DFT results

## Rb2MgCrF6 (P4/mmm, no. 123)
hybrid DFT (HSE06) results
narrowing of the HSE06 gap on aligning the spins: 0.95 eV
HSE06 gap with parallel spins: 2.95 eV